Computed values

Calculations on orthorhombic ScBaO2I (No. 63) with PBEsol yield a hole effective mass (harmonic mean over directions) of 0.691 mₑ.